* Pt6MnMg5 (space group Immm): r2SCAN E_form -0.9 eV atom⁻¹
* La4Co2Pd (space group I-42d): r2SCAN E_form -0.2 eV atom⁻¹
* orthorhombic UB2C: r2SCAN E_form -0.5 eV atom⁻¹
* Rh2Li6O7 (space group P-1): r2SCAN E_form -1.6 eV atom⁻¹
* VK2Br6 (space group C2/m): r2SCAN+U+rVV10 E_form -1.4 eV atom⁻¹
* Co3Hf2Sc2 (space group R-3m): r2SCAN E_form -0.2 eV atom⁻¹
* Y4SiSe3 (space group Pm-3m): r2SCAN E_form -1.8 eV atom⁻¹
* Mg3Ni9GeC2 (space group P-3m1): r2SCAN E_form -0.1 eV atom⁻¹